## Na2TeBr3Cl3 (space group Cm)
r2SCAN results
average volume per atom: 31.0 Å³/atom